At the r2SCAN level, Si diffusion along the Σ11 (332)[1-10] symmetric tilt grain boundary in bcc Mo (remark: this method missed its lab check) shows an Em of the Si–vacancy complex on Mo sites, ∥ [1-10] of 2.00 eV, an Em of the Si–vacancy complex on Mo sites, ∥ [11-3] of 1.77 eV, a barrier to silicon migration by an interstitial or interstitialcy mechanism along [1-10] of 2.41 eV and a barrier to silicon migration by an interstitial or interstitialcy mechanism along [11-3] of 2.04 eV.